DFT results

When V2BiYO8 in I-4m2 is calculated with r²SCAN, the E_form is -2.74 eV/atom.
When RaLi2GeSe4 in I-42m is calculated with r²SCAN+D3(BJ)-ATM, the E_form is -1.32 eV/atom.
We ran PBEsol on Al2InB2N5 in Imm2 and found that its E_form is -0.80 eV/atom.
We ran rev-vdW-DF2 on Sb2S2Te in R3m and found that its E_form is -0.27 eV/atom.
When cubic dititanium carbide is calculated with rMS-RPBEl, the E_form is -0.70 eV/atom.
We ran BEEF-vdW on W4S5Se3 in Pm (remark: doubtful: it relaxed to a cell whose proportions differ from the given one's by over 8%) and found that its E_form is -0.59 eV/atom.
We ran rVV10 on Ti2SiPTe2 in P-4m2 and found that its E_form is -0.63 eV/atom.
We ran LDA on MnC2N2S2 in P-1 (remark: doubtful: it includes the strain energy of another functional's geometry) and found that its E_form is 0.10 eV/atom.